Q: What does r²SCAN+rVV10 give for SiCl4 adsorbed on a free sheet of graphene (coverage 0.77 per nm², intact)?
A: The shortest non-bonded adsorbate Cl to surface C distance is 3.49 Å and the maximum change in Si–Cl bond length upon adsorption is 0.001 Å.